Simulation summary

crystal & space group & theory & result & experiment \\
\hline
RaSn$_{3}$ & P6$_{3}$/mmc, hexagonal & r²SCAN & mass per unit volume 7.07 g/cm3; signed distance to the hull of all other phases (positive above) 28 meV atom⁻¹; cohesive energy E$_{c}$ 3.24 eV per atom; Fermi-level density of states 0.44 per eV per atom & - \\
BaW$_{2}$O$_{6}$ & C2/m, monoclinic & r²SCAN+U & mass per unit volume 7.08 g/cm3; signed distance to the hull of all other phases (positive above) 68 meV atom⁻¹ & - \\
CaTi$_{4}$N$_{5}$ & R-3m, rhombohedral & r²SCAN & mass per unit volume 4.90 g/cm3; signed distance to the hull of all other phases (positive above) 12 meV atom⁻¹; cohesive energy E$_{c}$ 6.29 eV per atom; Fermi-level density of states 0.32 per eV per atom & - \\
Cs3SrBiZrTe3 & P21/c & r²SCAN & mass per unit volume 4.46 g/cm3; signed distance to the hull of all other phases (positive above) 102 meV atom⁻¹; cohesive energy E$_{c}$ 3.24 eV per atom & - \\
NaBi3 & Pmmm & r²SCAN+rVV10 & mass per unit volume 8.64 g/cm3; signed distance to the hull of all other phases (positive above) 51 meV atom⁻¹; cohesive energy E$_{c}$ 2.33 eV per atom; Fermi-level density of states 0.39 per eV per atom & - \\
WB2 & R-3m & optB86b-vdW & mass per unit volume 11.88 g/cm3; signed distance to the hull of all other phases (positive above) 16 meV atom⁻¹; Fermi-level density of states 0.11 per eV per atom & WB2 (hexagonal): density = 12.75 g/cm³ \\
NdPt$_{3}$B & P4mm, tetragonal & r²SCAN & mass per unit volume 14.98 g/cm3; signed distance to the hull of all other phases (positive above) -40 meV atom⁻¹; Fermi-level density of states 0.12 per eV per atom & - \\
PrCdZnFeO6 & P21 & r²SCAN & mass per unit volume 7.00 g/cm3 & - \\
Sc$_{3}$TiRh$_{4}$AsTe$_{3}$ & P-42m, tetragonal & r²SCAN & mass per unit volume 7.42 g/cm3; signed distance to the hull of all other phases (positive above) 41 meV atom⁻¹; cohesive energy E$_{c}$ 5.12 eV per atom & - \\
LiPb$_{2}$TeO$_{6}$ & R-3, rhombohedral & r²SCAN & mass per unit volume 8.37 g/cm3; signed distance to the hull of all other phases (positive above) 91 meV atom⁻¹; cohesive energy E$_{c}$ 3.94 eV per atom; Fermi-level density of states 0.53 per eV per atom & - \\
Al2TiO5 & C2/m & r²SCAN & mass per unit volume 3.68 g/cm3; cohesive energy E$_{c}$ 6.40 eV per atom & Al2TiO5 (Cmcm): density = 3.68 g/cm³ \\
CsNbO$_{2}$F$_{2}$ & Amm2, orthorhombic & r²SCAN & mass per unit volume 4.73 g/cm3; signed distance to the hull of all other phases (positive above) 1 meV atom⁻¹; cohesive energy E$_{c}$ 5.54 eV per atom & - \\
Sn4P3 & R-3m & PBEsol & mass per unit volume 5.96 g/cm3; signed distance to the hull of all other phases (positive above) -19 meV atom⁻¹; Fermi-level density of states 0.27 per eV per atom & density = 5.87 g/cm³ (As3Sn4 type, X-ray diffraction) \\
Cd$_{2}$TaNbO$_{6}$ & Ima2, orthorhombic & r²SCAN & mass per unit volume 6.58 g/cm3; signed distance to the hull of all other phases (positive above) 79 meV atom⁻¹; cohesive energy E$_{c}$ 5.69 eV per atom & - \\
MgNiO$_{2}$ & P4$_{2}$/mmc, tetragonal & r²SCAN+U & mass per unit volume 5.20 g/cm3; signed distance to the hull of all other phases (positive above) -3 meV atom⁻¹ & - \\
CsFeAl$_{2}$F$_{9}$ & C2/c, monoclinic & r²SCAN & mass per unit volume 4.06 g/cm3; signed distance to the hull of all other phases (positive above) 7 meV atom⁻¹; cohesive energy E$_{c}$ 5.01 eV per atom & - \\
Sc$_{7}$B$_{8}$O$_{3}$ & P-3m1, trigonal & r²SCAN & mass per unit volume 4.00 g/cm3; signed distance to the hull of all other phases (positive above) 13 meV atom⁻¹; cohesive energy E$_{c}$ 6.49 eV per atom; Fermi-level density of states 0.27 per eV per atom & - \\
InSbS3 & P21/m & r²SCAN+rVV10 & mass per unit volume 4.15 g/cm3; signed distance to the hull of all other phases (positive above) 35 meV atom⁻¹; cohesive energy E$_{c}$ 3.46 eV per atom & - \\
Zr$_{2}$NbC$_{2}$N & Immm, orthorhombic & PBEsol & mass per unit volume 7.32 g/cm3; signed distance to the hull of all other phases (positive above) 60 meV atom⁻¹; Fermi-level density of states 0.29 per eV per atom & - \\
DyGaO3 & R3m & r²SCAN & mass per unit volume 7.50 g/cm3; signed distance to the hull of all other phases (positive above) 101 meV atom⁻¹ & - \\
Ba2PbBiO6 & R-3 & r²SCAN+rVV10 & mass per unit volume 8.16 g/cm3; signed distance to the hull of all other phases (positive above) 2 meV atom⁻¹; cohesive energy E$_{c}$ 4.76 eV per atom; Fermi-level density of states 0.09 per eV per atom & - \\
Ti4GeB4N & P63/mmc & r²SCAN & mass per unit volume 5.21 g/cm3; signed distance to the hull of all other phases (positive above) 59 meV atom⁻¹; cohesive energy E$_{c}$ 6.36 eV per atom; Fermi-level density of states 0.35 per eV per atom & - \\
Ta$_{5}$Sb$_{3}$As & Cm, monoclinic & r²SCAN+rVV10 & mass per unit volume 12.35 g/cm3; signed distance to the hull of all other phases (positive above) 3 meV atom⁻¹; cohesive energy E$_{c}$ 6.22 eV per atom; Fermi-level density of states 0.35 per eV per atom & - \\
ScMg$_{3}$B$_{8}$ & Fmmm, orthorhombic & r²SCAN & mass per unit volume 2.92 g/cm3; signed distance to the hull of all other phases (positive above) 14 meV atom⁻¹; cohesive energy E$_{c}$ 5.25 eV per atom; Fermi-level density of states 0.22 per eV per atom & - \\
KNiO$_{2}$ & I-42d, tetragonal & r²SCAN+U & mass per unit volume 3.63 g/cm3; signed distance to the hull of all other phases (positive above) 67 meV atom⁻¹ & - \\
Lu$_{3}$SiSe$_{2}$ & Immm, orthorhombic & r²SCAN & mass per unit volume 8.62 g/cm3; signed distance to the hull of all other phases (positive above) -31 meV atom⁻¹; cohesive energy E$_{c}$ 5.37 eV per atom; Fermi-level density of states 0.26 per eV per atom & - \\
TlCu$_{2}$SbSe$_{4}$ & P3$_{1}$21, trigonal & r²SCAN+rVV10 & mass per unit volume 6.25 g/cm3; signed distance to the hull of all other phases (positive above) 76 meV atom⁻¹; cohesive energy E$_{c}$ 3.24 eV per atom & - \\
MgBi$_{2}$ & I4$_{1}$22, tetragonal & r²SCAN+rVV10 & mass per unit volume 7.44 g/cm3; cohesive energy E$_{c}$ 2.41 eV per atom & - \\
Be$_{13}$SnTe$_{14}$ & P3m1, trigonal & r²SCAN+rVV10 & mass per unit volume 5.17 g/cm3; signed distance to the hull of all other phases (positive above) 24 meV atom⁻¹; cohesive energy E$_{c}$ 3.60 eV per atom & - \\
AlB2-type VB2 & P6/mmm & r²SCAN+rVV10 & mass per unit volume 5.20 g/cm3; signed distance to the hull of all other phases (positive above) -62 meV atom⁻¹; cohesive energy E$_{c}$ 6.63 eV per atom; Fermi-level density of states 0.39 per eV per atom & density = 5.05 g/cm³, cohesive energy = 438.2 kcal/mol (derived from formation enthalpy at 298 K) \\
P$_{4}$Se$_{3}$ & R3m, rhombohedral & r²SCAN+rVV10 & mass per unit volume 3.25 g/cm3; signed distance to the hull of all other phases (positive above) 26 meV atom⁻¹; cohesive energy E$_{c}$ 3.23 eV per atom & - \\
VSiO$_{4}$ & Cmcm, orthorhombic & r²SCAN & mass per unit volume 3.73 g/cm3; signed distance to the hull of all other phases (positive above) 116 meV atom⁻¹; cohesive energy E$_{c}$ 6.16 eV per atom & - \\